DFT results

crystal, symmetry, case, theory, remark, thermoelectric power at 900 K and a carrier density of 1e+18 cm⁻³ [μV K⁻¹], thermoelectric power at 900 K and a carrier density of 1e+19 cm⁻³ [μV K⁻¹], thermoelectric power at 900 K and a carrier density of 1e+20 cm⁻³ [μV K⁻¹], thermoelectric power at 900 K and a carrier density of 1e+21 cm⁻³ [μV K⁻¹]
BaMg2Bi2, #164, negative charge carriers (e⁻), HSE06+SOC, -, -155, -416, -266, -103
Y3AsO7, #63, negative charge carriers (e⁻), HSE06+SOC, -, -589, -392, -204, -68
praseodymium bismuthide, #225, p-type conduction, r2SCAN+SOC, "The undoped crystal's own electrons and holes change the coefficient by 10 μV/K or more up to 10²⁰ per cm³ at 300 K, up to 10²¹ at 600 K and up to 10²¹ at 900 K, and the second set's often at heavier doping and lower temperature too. Those values, of which some even have their sign reversed, hang on the overlap, and on giving electrons and holes the same relaxation time. r2SCAN can close a real gap. In the DFT code and without spin-orbit coupling, HSE06 gives these bands no gap", -27, -27, -24, 24
CdZnSi2As4, I-4, holes, HSE06+SOC, -, 661, 464, 277, 129